DFT results

When Fe_Ga-V_N in GaN (charge +2, spin 2, about Cs symmetry, nucleus: Ga with 4 N at 1.94 to 1.96 Å, 3.09 Å from the atom with the most spin, mean of 2 alike) is calculated with hybrid DFT (HSE06), the CQ(⁶⁹Ga) is 4.53 MHz, the η is 0.24, the integrated spin magnetization in the atom's Voronoi volume is 0.008 electrons, the integrated s spin density inside the atomic PAW sphere is 0.002 electrons, the Np↑ − Np↓ in the atom's PAW sphere is 0.005 electrons and the Nd↑ − Nd↓ in the atom's PAW sphere is 0.003 electrons.